Calculated properties

We ran optB88-vdW on CdSbSe₃ (C2/m, No. 12) and found that its computed band gap is 0.22 eV.

When Co₈NbAl₂Ti (R3m, No. 160) is calculated with PBE+rVV10L, the density of states within about 0.4 eV of the Fermi level is 1.262 states/eV per atom, the spin polarisation near the Fermi level is -34.48 % and the largest spin moment on one atom is 1.029 μB.